low-density non-crystalline InGaZnO4 (mass density 5.24 g/cm³), In atom (bonded to 6 O at 2.08 to 2.26 Å), quenched, defect-free, sample ID 6 | HSE06 on r2SCAN geometries (remark: such values missed their lab check, which had only other elements; a learned potential made the glass) | C_Q(¹¹⁵In) -219 MHz
hydroxylated α-cristobalite SiO2(101) with 4.9 single silanols per nm², reaction O-Si(nPr)(OMe)2* + H2O → O-Si(OH)(OMe)2* + C3H8 (co-reactant's ligand exchange; following O-H* + Si(nPr)(OMe)3 → O-Si(nPr)(OMe)2* + MeOH; the grafted Si is bonded to one O of the surface), surface supercell of 1.63 nm² | HSE06-D3(BJ)//r2SCAN+rVV10 (remark: r2SCAN+rVV10 missed its lab check on barriers; a higher saddle may lie on the way) | surface reaction barrier from the adsorbed reactant, E_act 2.44 eV | transition-state energy relative to the separated reactants 1.84 eV | activation energy of the reverse reaction starting from the adsorbed products 3.12 eV